{"compound": "HCl* → Cl* + H* on NbSi2(10-12), Si termination, F precoverage 13.7 nm⁻²", "system": "cell cross-section 1.53 nm^2", "method": "harmonic transition-state theory on rev-vdW-DF2", "remark": "this method missed its lab check on clean surfaces' barriers; the surface itself rearranges; the layer rearranges into a higher form than its reference, and a lower one may exist; may include a further rebuilding of the surface", "log10 of the forward rate constant in s⁻¹ (200 °C)": 7.3, "log10 of the forward rate constant in s⁻¹ (300 °C)": 7.9, "log10 of the forward rate constant in s⁻¹ (400 °C)": 8.3, "log10 of the backward rate constant in s⁻¹ (300 °C, per site at unit coverages)": 2.4}
{"compound": "adsorbed AlHCl2 → adsorbed AlCl2 + adsorbed H on η2-CuAl(001) with Al/Cu termination, lattice axes labelled so that b < c < a", "method": "harmonic transition-state theory on RPBE//rev-vdW-DF2", "log10 of the forward rate constant in s⁻¹ (200 °C)": 4.7, "log10 of the forward rate constant in s⁻¹ (300 °C)": 6.1, "log10 of the forward rate constant in s⁻¹ (400 °C)": 7.2, "log10 of the backward rate constant in s⁻¹ (300 °C, per site at unit coverages)": 8.5, "log10 of the reaction probability per collision from the gas (300 °C)": -0.3}
{"compound": "reaction MoI4(a) + Si(a) → MoI3(a) + SiI(a) on Mo/Si-terminated (110) tetragonal MoSi2", "method": "harmonic transition-state theory on RPBE//rev-vdW-DF2", "log10 of the forward rate constant in s⁻¹ (200 °C, per site at unit coverages)": 2.2, "log10 of the forward rate constant in s⁻¹ (300 °C, per site at unit coverages)": 4.1, "log10 of the forward rate constant in s⁻¹ (400 °C, per site at unit coverages)": 5.4, "log10 of the backward rate constant in s⁻¹ (300 °C, per site at unit coverages)": 8.0}
{"compound": "the reaction MoO2I2* → MoO2I* + I* on Mo(110) precovered with 5.3 I per nm²", "system": "1.12 nm² cell", "method": "harmonic transition-state theory on optB88-vdW//rev-vdW-DF2", "remark": "the same calculation in rev-vdW-DF2 missed its lab check on clean surfaces' barriers; the layer rearranges into a higher form than its reference, and a lower one may exist; no saddle, and the path may rise further; may be too fast, as any rise to the separated fragments isn't counted", "log10 of the forward rate constant in s⁻¹ (200 °C)": 6.0, "log10 of the forward rate constant in s⁻¹ (300 °C)": 7.1, "log10 of the forward rate constant in s⁻¹ (400 °C)": 7.9, "log10 of the reaction probability per collision from the gas (300 °C, if the layer doesn't block it)": 0.0}
{"compound": "CH3CCHC* → CH2CCHC* + H* on the Al-terminated Ni2Al3(10-11) surface", "method": "harmonic transition-state theory on optB88-vdW//rev-vdW-DF2", "remark": "the same calculation in rev-vdW-DF2 missed its lab check on barriers", "log10 of the forward rate constant in s⁻¹ (200 °C)": 2.6, "log10 of the forward rate constant in s⁻¹ (300 °C)": 4.3, "log10 of the forward rate constant in s⁻¹ (400 °C)": 5.5, "log10 of the backward rate constant in s⁻¹ (300 °C, per site at unit coverages)": 5.1}
{"compound": "reaction cyclo[CH2CH2CHCHCH]* → CpH* + H* on Al-terminated D023-ZrAl3(110)", "method": "harmonic transition-state theory on RPBE//rev-vdW-DF2", "log10 of the forward rate constant in s⁻¹ (200 °C)": 1.3, "log10 of the forward rate constant in s⁻¹ (300 °C)": 3.4, "log10 of the forward rate constant in s⁻¹ (400 °C)": 4.8, "log10 of the backward rate constant in s⁻¹ (300 °C, per site at unit coverages)": 5.4}
{"compound": "the reaction CH* → C* + H* on Rh(100)", "method": "harmonic transition-state theory on rev-vdW-DF2", "remark": "this method missed its lab check on barriers", "log10 of the forward rate constant in s⁻¹ (200 °C)": 7.6, "log10 of the forward rate constant in s⁻¹ (300 °C)": 8.6, "log10 of the forward rate constant in s⁻¹ (400 °C)": 9.3, "log10 of the backward rate constant in s⁻¹ (300 °C, per site at unit coverages)": 5.8}
{"compound": "surface reaction Si2H6(ad) → SiH3SiH2(ad) + H(ad) on the Si termination of C54-TiSi2(111) in the presence of 15.4 preadsorbed F atoms per nm²", "system": "cell cross-section 1.36 nm^2", "method": "harmonic transition-state theory on optB88-vdW//rev-vdW-DF2", "remark": "the same calculation in rev-vdW-DF2 missed its lab check on clean surfaces' barriers; the surface itself rearranges; the layer rearranges into a lower form than its reference; it may split as it lands; the layer has a lower arrangement that the search missed; counts from the reactant's rearranged layer; the top may be too high, as its layer is in a higher form than the reactant's; may include a further rebuilding of the surface", "log10 of the forward rate constant in s⁻¹ (200 °C)": -5.9, "log10 of the forward rate constant in s⁻¹ (300 °C)": -3.0, "log10 of the forward rate constant in s⁻¹ (400 °C)": -0.9}
{"compound": "the reaction SiCl4* → SiCl3* + Cl* on Si-terminated CoSi2(111) precovered with 6.3 CH2CHCH2 per nm²", "system": "1.12 nm² cell", "method": "harmonic transition-state theory on RPBE//rev-vdW-DF2", "remark": "the surface itself rearranges; the barrier may be too high, as the path starts above the reactants' lowest state; the layer rearranges into a higher form than its reference, and a lower one may exist; the search may have missed a lower arrangement of the layer; the barrier may be too low, as DFT didn't follow the whole path; may be too fast, as any rise to the separated fragments isn't counted; the reactant is unbound in this method, so this means little", "log10 of the forward rate constant in s⁻¹ (200 °C)": -20.1, "log10 of the forward rate constant in s⁻¹ (300 °C)": -14.4, "log10 of the forward rate constant in s⁻¹ (400 °C)": -10.3}
{"compound": "reaction NiCp(NO)* → Ni(NO)* + (Cp)* on Al/Ni-terminated NiAl(110) precovered with 6.4 CH3 per nm²", "system": "cell cross-section 0.94 nm^2", "method": "harmonic transition-state theory on r²SCAN+rVV10//rev-vdW-DF2", "remark": "the same calculation in rev-vdW-DF2 missed its lab check on clean surfaces' barriers; a lower path may have been missed; only an estimate, as no saddle converged; may be too fast, as any rise to the separated fragments isn't counted", "log10 of the forward rate constant in s⁻¹ (200 °C)": -12.9, "log10 of the forward rate constant in s⁻¹ (300 °C)": -8.0, "log10 of the forward rate constant in s⁻¹ (400 °C)": -4.5, "log10 of the reaction probability per collision from the gas (300 °C, if the layer doesn't block it)": -9.5}
{"compound": "reaction chd* → cyclo[CH2CHCHCHCHCH]* + H* on Ru(0001) precovered with 1.3 dmbd per nm²", "system": "1.59 nm² cell, chd: 1,3-cyclohexadiene, dmbd: 2,3-dimethylbutadiene", "method": "harmonic transition-state theory on rev-vdW-DF2", "remark": "this method missed its lab check on clean surfaces' barriers; may be too fast, as any rise to the separated fragments isn't counted", "log10 of the forward rate constant in s⁻¹ (200 °C)": 13.0, "log10 of the forward rate constant in s⁻¹ (300 °C)": 13.1, "log10 of the forward rate constant in s⁻¹ (400 °C)": 13.1}
{"compound": "loss of one H atom from adsorbed CH2CHCHC to the Co(0001) surface, leaving CHCHCHC* and H*", "method": "harmonic transition-state theory on r²SCAN+rVV10//rev-vdW-DF2", "remark": "the same calculation in rev-vdW-DF2 missed its lab check on barriers", "log10 of the forward rate constant in s⁻¹ (200 °C)": 9.4, "log10 of the forward rate constant in s⁻¹ (300 °C)": 10.0, "log10 of the forward rate constant in s⁻¹ (400 °C)": 10.4, "log10 of the backward rate constant in s⁻¹ (300 °C, per site at unit coverages)": 7.6}
{"compound": "cleavage of CF2CCHC(CF2)O* into CFCCHC(CF2)O* and F* on the Al/Cu-terminated (101) surface of θ-phase CuAl2", "method": "harmonic transition-state theory on RPBE//rev-vdW-DF2", "log10 of the forward rate constant in s⁻¹ (200 °C)": 5.4, "log10 of the forward rate constant in s⁻¹ (300 °C)": 6.6, "log10 of the forward rate constant in s⁻¹ (400 °C)": 7.4}
{"compound": "Ru(CH3)Cl(CO)3* → RuCl(CO)3* + CH3* on Al/Ru-terminated RuAl(110)", "method": "harmonic transition-state theory on optB88-vdW//rev-vdW-DF2", "remark": "the same calculation in rev-vdW-DF2 missed its lab check on barriers", "log10 of the forward rate constant in s⁻¹ (200 °C)": 2.0, "log10 of the forward rate constant in s⁻¹ (300 °C)": 3.9, "log10 of the forward rate constant in s⁻¹ (400 °C)": 5.4, "log10 of the backward rate constant in s⁻¹ (300 °C, per site at unit coverages)": 3.5}
{"compound": "dissociation of adsorbed HI into H* and I* on Ir(111) at an I precoverage of 5.8 nm⁻²", "system": "cell cross-section 1.03 nm^2", "method": "harmonic transition-state theory on RPBE//rev-vdW-DF2", "log10 of the forward rate constant in s⁻¹ (200 °C)": 10.6, "log10 of the forward rate constant in s⁻¹ (300 °C)": 11.0, "log10 of the forward rate constant in s⁻¹ (400 °C)": 11.4, "log10 of the backward rate constant in s⁻¹ (300 °C, per site at unit coverages)": 6.4}
{"compound": "NH3* → NH2* + H* on the Sc/Si-terminated ScSi(010) surface (lattice constants c < a < b)", "method": "harmonic transition-state theory on optB88-vdW//rev-vdW-DF2", "remark": "the same calculation in rev-vdW-DF2 missed its lab check on barriers", "log10 of the forward rate constant in s⁻¹ (200 °C)": 2.9, "log10 of the forward rate constant in s⁻¹ (300 °C)": 4.6, "log10 of the forward rate constant in s⁻¹ (400 °C)": 5.7, "log10 of the backward rate constant in s⁻¹ (300 °C, per site at unit coverages)": -2.7, "log10 of the reaction probability per collision from the gas (300 °C)": -1.5}
{"compound": "reaction HCl* + O* → OH* + Cl* on Si-terminated ZrSi2(021) (axes c < a < b)", "method": "harmonic transition-state theory on r²SCAN+rVV10//rev-vdW-DF2", "remark": "the same calculation in rev-vdW-DF2 missed its lab check on barriers", "log10 of the forward rate constant in s⁻¹ (200 °C, per site at unit coverages)": 12.3, "log10 of the forward rate constant in s⁻¹ (300 °C, per site at unit coverages)": 12.2, "log10 of the forward rate constant in s⁻¹ (400 °C, per site at unit coverages)": 12.2, "log10 of the backward rate constant in s⁻¹ (300 °C, per site at unit coverages)": -0.7}
{"compound": "surface reaction SiH3N(CH3)2(ads) → SiH2N(CH3)2(ads) + H(ads) on Co/Si-terminated CoSi(100) initially covered with PF3 at 4.3 per nm²", "system": "cell cross-section 1.17 nm^2", "method": "harmonic transition-state theory on RPBE//rev-vdW-DF2", "remark": "an adsorbed state may be short-lived; may be too fast, as any rise to the separated fragments isn't counted", "log10 of the forward rate constant in s⁻¹ (200 °C)": 9.4, "log10 of the forward rate constant in s⁻¹ (300 °C)": 9.8, "log10 of the forward rate constant in s⁻¹ (400 °C)": 10.1}
{"compound": "the reaction Ta(CH3)NCl2* + H* → TaNCl2* + CH4* on N-terminated ε-TaN(10-11)", "method": "harmonic transition-state theory on optB88-vdW//rev-vdW-DF2", "remark": "the same calculation in rev-vdW-DF2 missed its lab check on barriers", "log10 of the forward rate constant in s⁻¹ (200 °C, per site at unit coverages)": -5.7, "log10 of the forward rate constant in s⁻¹ (300 °C, per site at unit coverages)": -2.5, "log10 of the forward rate constant in s⁻¹ (400 °C, per site at unit coverages)": -0.2, "log10 of the backward rate constant in s⁻¹ (300 °C, per site at unit coverages)": 0.4}
{"compound": "surface reaction RhCl3(ads) → RhCl2(ads) + Cl(ads) on Al/Rh-terminated RhAl(110) initially covered with CH3CH(CH2)CH3 at 3.0 per nm²", "system": "cell cross-section 1.01 nm^2", "method": "harmonic transition-state theory on r²SCAN+rVV10//rev-vdW-DF2", "remark": "the same calculation in rev-vdW-DF2 missed its lab check on clean surfaces' barriers; the layer rearranges into a higher form than its reference, and a lower one may exist; an adsorbed state may be short-lived; it may split as it lands; may be too fast, as any rise to the separated fragments isn't counted", "log10 of the forward rate constant in s⁻¹ (200 °C)": 11.1, "log10 of the forward rate constant in s⁻¹ (300 °C)": 11.4, "log10 of the forward rate constant in s⁻¹ (400 °C)": 11.6}
{"compound": "surface reaction SiH3N(CH3)2(ads) → SiH2N(CH3)2(ads) + H(ads) on Ni/Si-terminated NiSi(111) initially covered with PF3 at 2.6 per nm²", "system": "cell cross-section 1.16 nm^2", "method": "harmonic transition-state theory on r²SCAN+rVV10//rev-vdW-DF2", "remark": "the same calculation in rev-vdW-DF2 missed its lab check on clean surfaces' barriers; the layer rearranges into a higher form than its reference, and a lower one may exist; an adsorbed state may be short-lived; the saddle has no imaginary mode on a rigid slab; may be too fast, as any rise to the separated fragments isn't counted", "log10 of the forward rate constant in s⁻¹ (200 °C)": 8.5, "log10 of the forward rate constant in s⁻¹ (300 °C)": 9.2, "log10 of the forward rate constant in s⁻¹ (400 °C)": 9.8}
{"compound": "the reaction TaCl5* → TaCl4* + Cl* on Si-terminated TaSi2(10-12) precovered with 6.5 CH3 per nm²", "system": "1.53 nm² cell", "method": "harmonic transition-state theory on optB88-vdW//rev-vdW-DF2", "remark": "the same calculation in rev-vdW-DF2 missed its lab check on clean surfaces' barriers; the surface itself rearranges; the layer rearranges into a higher form than its reference, and a lower one may exist; getting through the layer probably has a higher barrier; no saddle, and the path may rise further; may be too fast, as any rise to the separated fragments isn't counted", "log10 of the forward rate constant in s⁻¹ (200 °C)": 0.6, "log10 of the forward rate constant in s⁻¹ (300 °C)": 2.2, "log10 of the forward rate constant in s⁻¹ (400 °C)": 3.4, "log10 of the reaction probability per collision from the gas (300 °C, if the layer doesn't block it)": -7.5}
{"compound": "reaction Si3H8* + Br* → SiH3SiH2SiH2* + HBr* on Si-terminated tetragonal WSi2(112) precovered with 6.4 Br per nm²", "system": "cell cross-section 1.24 nm^2", "method": "harmonic transition-state theory on RPBE//rev-vdW-DF2", "remark": "the surface itself rearranges; the layer rearranges into a higher form than its reference, and a lower one may exist; the layer has a lower arrangement that the search missed; the barrier may be too high, as the path starts above the reactants' lowest state", "log10 of the forward rate constant in s⁻¹ (200 °C, per site at unit coverages)": -19.4, "log10 of the forward rate constant in s⁻¹ (300 °C, per site at unit coverages)": -14.0, "log10 of the forward rate constant in s⁻¹ (400 °C, per site at unit coverages)": -10.2}
{"compound": "ring-opening reaction of cyclo[CCCHCH2CHCCHCH]* to adsorbed CCHCH2CHCCHCHC over Pt(111)", "method": "harmonic transition-state theory on optB88-vdW//rev-vdW-DF2", "remark": "the same calculation in rev-vdW-DF2 missed its lab check on barriers", "log10 of the forward rate constant in s⁻¹ (200 °C)": 3.2, "log10 of the forward rate constant in s⁻¹ (300 °C)": 5.0, "log10 of the forward rate constant in s⁻¹ (400 °C)": 6.3, "log10 of the backward rate constant in s⁻¹ (300 °C)": -1.8}